Computed values

Formula & Space group & Functional & Surface energy [J/m2] \\
\hline
triclinic ruthenium tetraphosphide(1-21) surface & - & DFT (r2SCAN) & 1.32 \\
hexagonal Au$_{2}$Ba(10-11) surface & #191 & r²SCAN+rVV10 & 0.69 \\